DFT results

Cd2CuScTe4 (I-42m)
functional: DFT-HSE06
elastic modulus C33: 51.60 GPa
elastic modulus C44: 16.89 GPa
VRH Poisson's ratio: 0.363
isotropic aggregate VP: 3.310 km/s
polycrystalline transverse sound velocity: 1.534 km/s
Debye characteristic temperature from elastic data: 160.4 K